Computed values

Q: What does DFT (PBEsol) give for a single Co adatom on the Ru(0001) surface alloy with 25 at.% Mn in the outermost layer (remark: the added element's arrangement is assumed)?
A: The distance to the closest Mn atom at the transition state for the easiest surface hop is 2.21 Å, the elevation above the unadsorbed surface's outermost atom at the activated state of the easiest hop is 1.65 Å, the Bader charge at the transition state of the lowest-barrier hop is 0.05 e and the adatom local spin magnetic moment, magnitude, by Hirshfeld analysis at the saddle of the minimum-barrier hop is 1.91 μ_B.